DFT results

[HSE06 with spin–orbit coupling] monoclinic SrBiO₃ (C2/c, No. 15), p-type conduction: max. power factor/τ (T = 300 K) = 30 ×10¹⁰ W/(m K² s), max. power factor/τ (T = 600 K) = 46 ×10¹⁰ W/(m K² s), max. power factor/τ (T = 900 K) = 55 ×10¹⁰ W/(m K² s)